Computed values

Hf5B12 (R-3m) | r2SCAN | mean atomic volume 10 Å3/atom
cubic Zn3N2 | HSE06 | enthalpy of formation 0.1 eV per atom; vs lab value: formation enthalpy = -22.2 kJ/mol (cubic D5_3 type, 298 K)
tetragonal KMgP (potassium magnesium phosphide) (No. 129), start: r²SCAN | G0W0@r2SCAN | minimum over k of E_c(k) − E_v(k) in r2SCAN-based G0W0 2.97 eV | r2SCAN-based G0W0 direct–fundamental gap difference 0.04 eV
rhombohedral Ti2Al2N (titanium aluminum nitride) (No. 166) | r2SCAN | calculated density 3.91 g cm⁻³ | cohesive energy of the solid 5.25 eV per atom | Fermi-level density of states 0.537 per eV per atom
triclinic TlPbHgIn5(OH)16F8 (No. 2) | HSE06+D3 | magnetization M 0.0 μB per atom
(001)-oriented monoclinic CsHf2Te3Se surface (No. 11) | LDA | workfunction 1.3 eV
SrBi2O4 (C2/m), (100) surface | r2SCAN | surface energy σ 0.1 J/m²
(10-2)-oriented triclinic (N2O)(SO2F2)2 surface (No. 1) | r2SCAN+rVV10 | surface energy σ 0.1 J/m²
CuBSe2 (C222) | r2SCAN+rVV10 | calculated density 5.76 g cm⁻³ | cohesive energy of the solid 4.11 eV per atom
monoclinic Ba2Ag4Se5 (barium silver selenide) (No. 12) | r2SCAN+rVV10 | magnetization M 0.0 μB per atom
monoclinic Na5WSbSe2S6 (No. 6) | HSE06 | theoretical band gap 2.3 eV
tetragonal CeTiO4 (cerium titanium oxide) (No. 88) | r2SCAN+U | mean atomic volume 12 Å3/atom
hexagonal Ba2ZnNiO5 (barium zinc nickel oxide) (No. 187) | r2SCAN+U | enthalpy of formation -2.0 eV per atom
monoclinic TcIn15Al16Sb31Se (No. 8) | r2SCAN+rVV10 | enthalpy of formation -0.2 eV per atom
orthorhombic Li2Sr3B26 (lithium strontium boride) (No. 65), compare: mixture | PBEsol against the same mixture relaxed again | ΔE vs. competing-phase mixture (PBEsol) 41 meV atom⁻¹
monoclinic Y2Si2O7 (No. 15) | HSE06 | theoretical band gap 6.1 eV